- Y4Ge3 (I-43d), As substituting for Ge, 8.33% As: DFT (PBEsol) DOS near EF (about ±0.4 eV) 0.527 states/eV per atom
- N₅Zr₈ (P4̄m2): r²SCAN+rVV10 DOS near EF (about ±0.4 eV) 0.457 states/eV per atom